Simulation summary

r2SCAN meta-GGA predicts that Bi substituting for Se in CdZn2SSe2 (I-4m2) (1 in 10) has a lattice constant a of 4.030 Å, a lattice constant c of 17.69 Å, a mean distance from the doped site to its 4 nearest neighbours of 2.726 Å and a change in volume per atom of 2.013 %. r2SCAN meta-GGA predicts that a (110) slab of Ni8Sb (No. 139) (10.6 Å thick film) (remark: doubtful) has a work function of 4.76 eV. MS-B86bl predicts that Ga_Sn in PbSnS2 (No. 160) (1/7 substitution) has a computed gap between filled and empty levels of 0.000 eV. r²SCAN+SOC predicts that Nb4Ru (No. 12) has a density of states within about 0.2 eV of the Fermi level of 0.710 states/eV per atom. SevenNet-0 (machine-learned potential) predicts that La3CuSiSe7 (P63) has an energy of formation of -1.47 eV/atom. HISS predicts that V5Ru2Fe (No. 139) has a computed band gap of 0.00 eV. r2SCAN meta-GGA gives neutral V_Mg (site 2 of 3) in SrMg5Y4 (No. 123) (40-site supercell) a mean outward shift of the defect site's first shell of neighbours of -0.011 Å and a largest shift of a host atom of 0.093 Å. r²SCAN+rVV10 gives a neutral S-on-Se antisite (next to 4 Cd) in Cd2Zn6S5Se3 (P3m1) (48-atom cell) a computed widest gap near the Fermi level of 1.548 eV and a computed gap between filled and empty levels of 1.548 eV. r²SCAN+rVV10 predicts that a neutral Mn vacancy in Mn2SCl2 (C2/m) (30-atom cell) has a net spin moment of the cell of 3 μB and a largest spin moment on one atom of 4.466 μB. HSE06 hybrid DFT gives the (101) surface of ScMo2Al4 (I4/mmm) (16.5 Å film) (remark: doubtful: it includes the strain energy of another functional's geometry) a surface energy of 1.91 J/m2. DFT (PBEsol) gives Pb4CdSTe4 (No. 166) an energy of formation of -0.38 eV/atom. DFT (PBEsol) predicts that neutral Fe_Ir in Hf2FeIr (No. 123) (32-atom host supercell, chemical potentials taken from the elemental phases) has a defect formation energy of 1.18 eV. HSE06 hybrid DFT predicts that a (0001) slab of MgGa2 (No. 194) (6.8 Å thick film) has a computed band gap of 0.00 eV. r2SCAN meta-GGA predicts that Ga_Al in Y2Cu3Zn4Al (No. 115) (1/4 substitution) has a density of states within about 0.4 eV of the Fermi level of 0.506 states/eV per atom. r2SCAN meta-GGA predicts that a (110) slab of V3Al (No. 123) (4.3 Å thick film) has a mean distance to the nearest neighbour of 2.470 Å, a distance between the film's outermost nuclei of 3.226 Å and a shortest distance between two atoms of 2.387 Å. HSE06 hybrid DFT predicts that a (11-20) slab of FeCoNi2 (No. 164) (7.4 Å thick film) has a computed band gap of 0.00 eV. r²SCAN+rVV10 predicts that Sc5GeSe5 (No. 2) has a density of states within about 0.4 eV of the Fermi level of 0.244 states/eV per atom. HISS predicts that SrHf14Si9 (No. 12) (middle one of the dopant pairs) (remark: doubtful: it includes the strain energy of another functional's geometry) has an interaction energy of the pair (negative for attraction) of 0.066 eV. PET-OMat-S (machine-learned potential) predicts that Co5Pt4Ni4 (No. 87) has a volume of 12.4 Å³/atom. PBEsol+DMFT gives the (001) surface of LiFePb2O6 (C2/c) (8.5 Å film) (remark: not the ground state) a largest lasting moment of a d shell in the paramagnet of 3.789 μB and a largest instantaneous moment of a d shell of 3.914 μB. r2SCAN meta-GGA predicts that V substituting for Sn in Cu2HgSnTe4 (I-42m) (1 in 4) (remark: doubtful: the moment doesn't fit the electron count, so bands are partly filled on this k-mesh) has a computed gap between filled and empty levels of 0.000 eV. HSE06 hybrid DFT predicts that neutral V_O (5-fold site) in LiBa4Ta3O12 (No. 229) (40-atom host supercell, chemical potentials taken from the elemental phases) (remark: doubtful: it includes the strain energy of another functional's geometry) has a defect formation energy of 6.23 eV. HSE06 hybrid DFT predicts that neutral V_N in ZrNbNO3 (No. 4) (24-site supercell) has a largest shift of a host atom of 0.104 Å. r2SCAN meta-GGA predicts that a (110) slab of CoPd3 (No. 123) (5.7 Å thick film) has a computed band gap of 0.00 eV.